Q: What does rev-vdW-DF2 give for CH$_{3}$OH on MeCp-covered Ir(111) (MeCp coverage 1.9 nm⁻²) (periodic surface cell of 1.61 square nanometres)?
A: The net Bader charge on the adsorbate is -0.07 e, the work function change on adsorption is 0.10 eV and the highest harmonic wavenumber of the adsorbate is 3319 cm-1.

Q: What does rev-vdW-DF2 give for SiH2Cl2 adsorbed on Si-terminated CoSi2(111) precovered with 2.7 Me-amd per nm² (1.49 nm² cell, Me-amd: N,N'-dimethylacetamidinate) (remark: the layer has a lower arrangement that the search missed)?
A: The net Bader charge on the adsorbate is -0.12 e, the work function change on adsorption is 0.54 eV and the highest harmonic wavenumber of the adsorbate is 2255 cm-1.

Q: What does rev-vdW-DF2 give for adsorbed Si$_{2}$H$_{6}$ on Ru(10-15) with preadsorbed O at 8.9 atoms/nm² (periodic surface cell of 1.35 square nanometres) (remark: it may split as it lands; the search may have missed a lower arrangement of the layer)?
A: The net Bader charge on the adsorbate is 0.35 e, the work function change on adsorption is -0.50 eV and the highest harmonic wavenumber of the adsorbate is 2179 cm-1.

Q: What does rev-vdW-DF2 give for adsorbed MoO$_{2}$Br on Mo(110) with preadsorbed O at 10.7 atoms/nm² (periodic surface cell of 1.12 square nanometres) (remark: the layer rearranges into a higher form than its reference, and a lower one may exist; the layer has a lower arrangement that the search missed)?
A: The net Bader charge on the adsorbate is -1.35 e, the work function change on adsorption is -0.23 eV and the highest harmonic wavenumber of the adsorbate is 558 cm-1.

Task: estimate the rev-vdW-DF2 result for adsorbed C2 on Al/Ru-terminated RuAl(110).
Answer: net Bader charge on the adsorbate -1.67 e, work function change on adsorption (one adsorbate per 1.01 nm²) 0.20 eV and highest harmonic wavenumber of the adsorbate 1447 cm-1

Task: estimate the rev-vdW-DF2 result for MoF$_{5}$ on the N(CH$_{3}$)$_{2}$-modified Mo$_{3}$Si(110) slab (silicon termination, initial N(CH$_{3}$)$_{2}$ surface density 3.0 per nm²) (periodic surface cell of 1.35 square nanometres) (remark: the layer rearranges into a higher form than its reference, and a lower one may exist).
Answer: net Bader charge on the adsorbate -1.97 e, work function change on adsorption 1.00 eV and highest harmonic wavenumber of the adsorbate 571 cm-1

Task: estimate the r²SCAN+rVV10 result for HNMe2 adsorbed on α-quartz SiO2(10-10) with 7.6 vicinal silanols per nm² (adsorbed as the whole molecule, 0.76 per square nanometre) (remark: at best metastable, as a reacted form is lower in r2SCAN+rVV10).
Answer: net Bader charge on the adsorbate 0.17 e and vacuum level shift on adsorption -1.00 eV

Task: estimate the rev-vdW-DF2 result for SiH2I2 adsorbed on Co/Si-terminated CoSi(100) precovered with 3.2 Me-amd per nm² (1.56 nm² cell, Me-amd: N,N'-dimethylacetamidinate) (remark: it may split as it lands; the layer has a lower arrangement that the search missed).
Answer: net Bader charge on the adsorbate -0.01 e, work function change on adsorption 0.28 eV and highest harmonic wavenumber of the adsorbate 2182 cm-1